DFT results

Calculations on a parallel bilayer of GaSe-type AlS on GaS in AbbA CaaC stacking (site order bottom to top, uppercase = anion, coherently strained layers) with r2SCAN+rVV10 (remark: not checked against measurements) yield a VBM relative to the vacuum level above (at 0.20 of the way from Γ to K) of -6.198 eV, a VBM weight on layer 1 from the bottom of 54 %, a VBM weight on layer 2 from the bottom of 46 %, an E_C(M) − E_vac,top of -4.055 eV, a projected weight of the lowest-energy conduction band state on layer 1 from the bottom of 10 % and a projected weight of the lowest-energy conduction band state on layer 2 from the bottom of 90 %.
Calculations on the SnSSe-on-ZrS2 bilayer, AbC BcA stacked, with the SnSSe layer ordered Se-Sn-S upward (site order bottom to top, uppercase = anion, coherently strained layers) with DFT-LDA (remark: not checked against measurements) yield a VB edge position relative to E_vac on the upper side of -6.285 eV and a conduction band minimum relative to the top vacuum level of -5.915 eV.
Calculations on a bilayer of BiTeBr (Te-Bi-Br from the bottom) on BiTeBr (Br-Bi-Te from the bottom) in AcB CaB stacking (stacking written from the bottom layer up, anion sites capitalized) with r2SCAN+rVV10 (remark: not checked against measurements) yield a valence band maximum at the Γ point with respect to the top-surface vacuum level of -6.365 eV, a VBM weight on layer 1 from the bottom of 50 %, a VBM weight on layer 2 from the bottom of 50 %, a zone-center conduction-band minimum (CBM) measured from the upper-surface vacuum level of -4.860 eV, a projected weight of the lowest-energy conduction band state on layer 1 from the bottom of 54 % and a projected weight of the lowest-energy conduction band state on layer 2 from the bottom of 46 %.
With rev-vdW-DF2 with spin-orbit coupling, we obtain for a 6-layer stack of BN in Ab Bc Ab Ca Ab Bc stacking (sites lettered from the bottom, anions in capitals) (remark: not checked against measurements) a VBM at K relative to the vacuum level above of -5.814 eV, a VBM weight on layer 1 from the bottom of 0.00 %, a VBM weight on layer 2 from the bottom of 0.00 %, a VBM weight on layer 3 from the bottom of 0.00 %, a VBM weight on layer 4 from the bottom of 100 % and a VBM weight on layer 5 from the bottom of 0.00 %.
Calculations on a parallel bilayer of GaSe-type AlSe on GaSe in AbbA CaaC stacking (site order bottom to top, uppercase = anion, coherently strained layers) with rev-vdW-DF2 (remark: not checked against measurements) yield a VB edge position relative to E_vac on the upper side of -5.693 eV and a conduction band minimum relative to the top vacuum level of -4.122 eV.
Calculations on a ZrS2/CuBiP2S6 heterostructure (monolayer on polar monolayer) (commensurate √3×√3/1×1 stack, 30° relative rotation, matching strain applied to the polar layer, its dipole moment directed away from ZrS2, which faces its copper-free side) with optB86b-vdW (remark: not checked against measurements) yield a VB edge position relative to E_vac on the upper side of -6.431 eV and a conduction band minimum relative to the top vacuum level of -5.455 eV.
With r2SCAN+rVV10, we obtain for an antiparallel bilayer of ZnBr2 with the CdI2 structure on top of GaSe, stacking sequence AbbA BaC (site order bottom to top, uppercase = anion, coherently strained layers) (remark: not checked against measurements) a VBM relative to the vacuum level above (at 0.21 of the way from Γ to K) of -5.969 eV, a VBM weight on layer 1 from the bottom of 96 %, a VBM weight on layer 2 from the bottom of 4 %, an E_C(M) − E_vac,top of -3.533 eV, a projected weight of the lowest-energy conduction band state on layer 1 from the bottom of 51 % and a projected weight of the lowest-energy conduction band state on layer 2 from the bottom of 49 %.
With r2SCAN+rVV10, we obtain for a CdI2-structured ZnCl2 homobilayer in antiparallel AbC AcB stacking (stacking written from the bottom layer up, anion sites capitalized) (remark: not checked against measurements) a VB maximum at 0.19 of the Γ-to-M segment (upper vacuum level set to zero) of -8.145 eV, a VBM weight on layer 1 from the bottom of 48 %, a VBM weight on layer 2 from the bottom of 52 %, a zone-center conduction-band minimum (CBM) measured from the upper-surface vacuum level of -2.943 eV, a projected weight of the lowest-energy conduction band state on layer 1 from the bottom of 51 % and a projected weight of the lowest-energy conduction band state on layer 2 from the bottom of 49 %.
Calculations on a bilayer of HfSSe (S-Hf-Se from the bottom) in AbC BaC stacking (stacking written from the bottom layer up, anion sites capitalized) with optB86b-vdW (remark: not checked against measurements) yield a VB edge position relative to E_vac on the upper side of -5.859 eV and a conduction band minimum relative to the top vacuum level of -5.221 eV.
With HSE06 on r2SCAN+rVV10 geometries, we obtain for the van der Waals bilayer of monolayer GaSe-type InS on polar monolayer α-In2Se3-type In2S3 ((1×1)/(1×1) cell, polar layer strained to fit, dipole directed at the GaSe-type InS on the fourfold-metal side) (remark: not checked against measurements) a VB maximum at 0.25 of the Γ-to-M segment (upper vacuum level set to zero) of -6.043 eV, a VBM weight on layer 1 from the bottom of 100 %, a VBM weight on layer 2 from the bottom of 0.00 %, a zone-center conduction-band minimum (CBM) measured from the upper-surface vacuum level of -4.315 eV, a projected weight of the lowest-energy conduction band state on layer 1 from the bottom of 29 % and a projected weight of the lowest-energy conduction band state on layer 2 from the bottom of 71 %.
With HSE06 on r2SCAN+rVV10 geometries, we obtain for a bilayer of GaSe-type GaInSe2 (Se-Ga-In-Se from the bottom) on ZrSe2 in AbC AbbA stacking (site order bottom to top, uppercase = anion, coherently strained layers) (remark: not checked against measurements) a VBM relative to the vacuum level above (at 0.14 of the way from Γ to K) of -6.455 eV, a VBM weight on layer 1 from the bottom of 21 %, a VBM weight on layer 2 from the bottom of 79 %, an E_C(M) − E_vac,top of -5.256 eV, a projected weight of the lowest-energy conduction band state on layer 1 from the bottom of 99 % and a projected weight of the lowest-energy conduction band state on layer 2 from the bottom of 1 %.
Calculations on monolayer CdCl2 on monolayer SnSe2 (parallel, AbC BcA stacking) (site order bottom to top, uppercase = anion, coherently strained layers) with DFT-LDA (remark: not checked against measurements) yield a VB edge position relative to E_vac on the upper side of -6.020 eV and a conduction band minimum relative to the top vacuum level of -5.365 eV.
With r2SCAN+rVV10, we obtain for a bilayer of α-In2Se3-type Al2Se3 (fourfold side down) in AbBcA BcCaB stacking (stacking written from the bottom layer up, anion sites capitalized) (remark: not checked against measurements; rough, as the gap is nearly or fully closed) a VB maximum at 0.24 of the Γ-to-M segment (upper vacuum level set to zero) of -6.854 eV, a VBM weight on layer 1 from the bottom of 0.00 %, a VBM weight on layer 2 from the bottom of 100 %, an E_C(M) − E_vac,top of -6.709 eV, a projected weight of the lowest-energy conduction band state on layer 1 from the bottom of 99 % and a projected weight of the lowest-energy conduction band state on layer 2 from the bottom of 1 %.
With HSE06 on r2SCAN+rVV10 geometries, we obtain for an α-In2Se3-type monolayer of AlInTe3 (Te-Al-Te-In-Te from the bottom) (optimized from a polar initial structure, lower metal tetrahedrally and upper metal octahedrally coordinated) (remark: not checked against measurements; another form is lower than the polar one) a VB maximum at 0.23 of the Γ-to-M segment (upper vacuum level set to zero) of -5.822 eV and an E_C(M) − E_vac,top of -4.624 eV.
Calculations on a bilayer of WSiGeN4 (N-Ge-N-W-N-Si-N from the bottom) on WSi2N4 in AbBcBbA BaAcAaB stacking (site order bottom to top, uppercase = anion, coherently strained layers) with HSE06 on r2SCAN+rVV10 geometries (remark: not checked against measurements) yield a valence band maximum at the Γ point with respect to the top-surface vacuum level of -4.824 eV, a VBM weight on layer 1 from the bottom of 98 %, a VBM weight on layer 2 from the bottom of 2 %, an energy of the conduction band bottom at K with the top-side vacuum level set to zero of -2.976 eV, a projected weight of the lowest-energy conduction band state on layer 1 from the bottom of 0.00 % and a projected weight of the lowest-energy conduction band state on layer 2 from the bottom of 100 %.
With DFT-LDA, we obtain for ZnBr2 (CdI2 type) on SnS2 as a parallel bilayer in the eclipsed AbC AbC stacking (site order bottom to top, uppercase = anion, coherently strained layers) (remark: not checked against measurements) a VB edge position relative to E_vac on the upper side of -6.746 eV and a conduction band minimum relative to the top vacuum level of -5.242 eV.